Simulation summary

formula & space group & system & method & remark & result \\
\hline
GaScLa₂O₆ & #14 & - & GGA-PBEsol & without LO-TO splitting & highest-frequency Γ mode without LO–TO splitting 673 cm⁻¹ \\
titanium mononitride (TiN) & - & -1% (001) biaxial strain & SCAN & - & mean density of states in a window of roughly ±0.2 eV centred on EF 0.404 states/eV per atom; mean magnitude of the group velocity on the Fermi surface 7.356 10⁵ m/s \\